Calculations on C3H20Cl2N2O5Pt [P-1] (external pressure of 2 GPa) with GW (G0W0@r2SCAN) yield a theoretical Eg of 4.67 eV.